Calculations on C on N's site next to C on N's site in h-BN (space group P63/mmc) (at the measured lattice, charge +1, spin 1/2, about C2v symmetry, nucleus: N with 3 B at 1.44 Å, 2.59 Å from the atom with the most spin) with hybrid DFT (HSE06) yield a p-orbital spin population in the atom's PAW sphere of 0.071 electrons. With r2SCAN+rVV10, we obtain for a surface Si atom (bonded to 3 O, and to O of the adsorbate; 2.4 Å below the adsorbate-free surface's top heavy atom) beside reacted O3 (turned into ClO3 (with Cl from the slab, on Si)) on α-cristobalite SiO2(101) surface with 4.9 Cl atoms per nm² (adsorbate coverage of 0.61 per nm²) (remark: other products may be lower) an internuclear distance of the silicon-oxygen bond of 1.61 Å and a distance from surface Si to the bonded O atom of the adsorbate of 1.66 Å. With LAK on r2SCAN geometries, we obtain for an O atom (bonded to 2 In and 1 Zn at 1.86 to 2.09 Å) in a-InGaZnO (In:Ga:Zn = 1:3:2) (defect-free, melt-quenched sample 6) (remark: such values missed their lab check; a learned potential made the glass) a nuclear quadrupole coupling constant C_Q of ¹⁷O of 3.85 MHz. With r2SCAN+rVV10, we obtain for t-phase HfO2 (space group P42/nmc) with 6.25 cation% La and 6.25 cation% V (fully relaxed, single Hf28La2V2O64 SQS) (remark: the tetragonal cell is distorted, and is tetragonal only on average) an effective coordination number of O of 3.0 and an average bond length lav of O of 2.090 Å.